First-principles data

MACE-MPA-0 (machine-learned potential) gives the (110) facet of In4Ir5Fe in P4/mmm (slab thickness = 8.5 Å) a specific surface energy of 1.34 J m-2. PET-MAD-S 1.6 (machine-learned potential) predicts that K2CsCl3 in Immm has a volume of 35.2 Å³/atom. TASK predicts that the (010) surface of GaAl4P4As in Cm (7.8 Å film) has an EA of 3.82 eV. HSE06 hybrid DFT predicts that the (101) facet of CuAg9 in P4/m (slab thickness = 6.8 Å) (remark: doubtful: it includes the strain energy of another functional's geometry) has a specific surface energy of 0.95 J m-2. PET-MAD-S 1.6 (machine-learned potential) predicts that Y2Cu3AlGa in Cm has an enthalpy of formation of -0.40 eV/atom. r2SCAN meta-GGA predicts that orthorhombic KCNS has an enthalpy of formation of -0.58 eV/atom. In the lab, it shows a formation enthalpy of -203.4 kJ/mol (298 K). r2SCAN meta-GGA gives neutral antisite scandium on the gold sublattice in Ga2ZnAuSc4 in R-3m (32-atom host supercell) an electronic DOS in a window of about ±0.4 eV centered on the Fermi energy of 0.793 states/eV per atom. MACE-MPA-0 (machine-learned potential) predicts that the (001) facet of AuPd3Cr in C2/c (slab thickness = 6.8 Å) (remark: not the ground state) has a specific surface energy of 1.23 J m-2. HISS gives the (001) facet of WZnO4 in P21/c (slab thickness = 5.1 Å) a calculated band gap of 4.91 eV. DFT-LDA gives a neutral vacant cadmium site (site 3 of 3) in Zn3Cd3SSe5 in P3m1 (36-atom host supercell) (remark: doubtful: the moment doesn't fit the electron count, so bands are partly filled on this k-mesh) a net μ_spin per cell of 0.751 Bohr magnetons and a largest single-site spin moment (m_max) of 0.066 Bohr magnetons. r2SCAN meta-GGA predicts that Bi3Pt4SbAs4 in R3 has an enthalpy of formation of -0.42 eV/atom. LAK predicts that Ru3Ga in P63/mmc (remark: doubtful: the average over energy may be far from the value at the Fermi level itself, and can even change the other way) has an electronic DOS in a window of about ±0.4 eV centered on the Fermi energy of 1.302 states/eV per atom. HSE06 hybrid DFT predicts that a zinc atom occupying an aluminum lattice site (next to 2 As and 2 P) in Al3PAs2 in I-4m2 (1 in every 15 substituted) has a calculated width of the largest electronic gap close to EF of 1.997 eV and a calculated HOMO-LUMO gap of 0.000 eV. DFT (PBEsol) gives Ag2LiKI4 in I222 a strong-absorption onset (α = 10 μm⁻¹) of 2.868 eV, a reflectance at 589 nm of 18.21 %, a refractive index at 589 nm of 2.489, a k (589 nm) of 0.000, a refractive index at 193 nm of 2.029 and a k (193 nm) of 1.351. MS0 predicts that a cerium atom occupying an yttrium lattice site in M-TaYO4 in C2/c (1 in every 4 substituted) (remark: doubtful: it includes the strain energy of another functional's geometry) has an energy of substitution of 0.75 eV. B3LYP gives Bi2Sb2SeTe5 in P2/m a calculated band gap of 0.85 eV. HSE06 hybrid DFT predicts that a neutral Co vacancy in YMnCo4 in F-43m (24-atom cell, from the pure elements) (remark: doubtful: it includes the strain energy of another functional's geometry) has an energy of formation of 0.92 eV. DFT (PBEsol) predicts that the (10-10) facet of NiIr in R-3m (slab thickness = 4.6 Å) has a calculated band gap of 0.00 eV. r2SCAN meta-GGA gives a tantalum atom occupying a vanadium lattice site (next to 8 Mo and 6 V) in MoV in Pmmn (Ta doping level: 6.25%) an electronic DOS in a window of about ±0.4 eV centered on the Fermi energy of 0.820 states/eV per atom. DFT-LDA predicts that a hafnium atom occupying a titanium lattice site in AlAuMoTi in Pmmm (1 in every 8 substituted) has an electronic DOS in a window of about ±0.4 eV centered on the Fermi energy of 0.657 states/eV per atom. GAM gives GaBaLiP2 in C2/m an electron effective mass m* of 0.40 mₑ. DFT (PBEsol) gives CuNiMo in P-6m2 a compression modulus of 240 GPa. HSE06 hybrid DFT predicts that RhTa in P4/nmm (remark: doubtful) has a Fermi-surface average of vF of 4.490 10⁵ m/s. r2SCAN meta-GGA gives the (100) surface of BaPd2GeAs in I4/mmm (4.4 Å film) a workfunction of 3.47 eV. OFR2 predicts that a lutetium atom occupying a strontium lattice site (12-fold site) in n = 2 Ruddlesden–Popper Ti2Sr3O7 (1 in every 6 substituted) (remark: doubtful: the moment doesn't fit the electron count, so bands are partly filled on this k-mesh) has a net μ_spin per cell of 0.747 Bohr magnetons and a largest single-site spin moment (m_max) of 0.197 Bohr magnetons. HSE06 hybrid DFT predicts that the (010) facet of Sn4Au2PdCo in C2/m (slab thickness = 10.3 Å) has a workfunction of 4.55 eV. rVV10 predicts that a freestanding sheet of SbAsO3 in P21/c (1-layer) has an ionization potential (IP) of 6.07 eV. r2SCAN meta-GGA predicts that PbSn3Ir in Aem2 has a reflectance at 589 nm of 61.49 %, a refractive index at 589 nm of 3.199, a k (589 nm) of 3.949, a refractive index at 193 nm of 0.835 and a k (193 nm) of 2.321. HSE06 hybrid DFT gives the (10-10) surface of CdSn3Se4 in R-3m (6.0 Å film) an EA of 4.60 eV. HSE06 hybrid DFT predicts that a neutral vacant scandium site in InPt2Sc2 in P4/mbm (30-atom host supercell) has an electronic DOS in a window of about ±0.4 eV centered on the Fermi energy of 0.476 states/eV per atom. SevenNet-l3i5+D3(BJ) (machine-learned potential) gives an antimony atom occupying a sulfur lattice site in IrSF in R3m (1 in every 16 substituted) an energy of substitution of 0.93 eV. DFT (PBEsol) gives an indium atom occupying a gallium lattice site in Sn2GaAu2 in Cmc21 (1 in every 6 substituted) an energy of substitution of 0.18 eV.